Calculated properties

crystal	space group	functional	result
Rb₄I₃F	Pm3̄m	PBEsol	bulk modulus 12 GPa
Ga₂Hf	P6/mmm	LDA	density of states within about 0.2 eV of the Fermi level 0.379 states/eV per atom; mean Fermi velocity 5.940 10⁵ m/s